Calculated properties

Q: What does DFT-LDA give for Bi2NiFe in Cmmm?
A: The electronic DOS in a window of about ±0.4 eV centered on the Fermi energy is 0.889 states/eV per atom, the spin polarisation near the Fermi level is -32.39 % and the maximum spin magnetic moment on a single atom is 2.383 μ_B.

Task: estimate the PW91 result for Ta2Nb3MoC6 in P3m1 (-2% biaxial strain in the (11-20) plane).
Answer: electronic DOS in a window of about ±0.4 eV centered on the Fermi energy 0.364 states/eV per atom